With r2SCAN+rVV10, against HSE06's band edges, we obtain for Sn on the Se site in molybdenum sulfide selenide (space group P3̄m1, no. 164) an EA − EV of 0.42 eV, an energy separation between the deepest defect level and the nearest band edge of 0.48 eV, a defect-related photoluminescence (PL) peak energy of 0.71 eV and a classical energy barrier to non-radiative capture at the defect of 1.11 eV.